Calculated properties

SiMe3(NMe2) adsorbed on bare α-quartz SiO2(0001), closed by siloxane bridges, molecular adsorbate, areal density 0.70 nm⁻² / HSE06-D3//r²SCAN+rVV10 (remark: not checked against measurements) / adsorption energy, defined as E(adsorbate/surface) − E(surface) − E(free adsorbate): -0.62 eV